DFT results

## BaPdTeO6 [P312]
DFT-r2SCAN results
ε∞: 4.42
ionic contribution to the dielectric constant: 5.75
index of refraction: 2.10
optical birefringence: 0.427
sub-bandgap reflectance: 0.126
clamped-ion polarisability: 17.5 Å³ per formula unit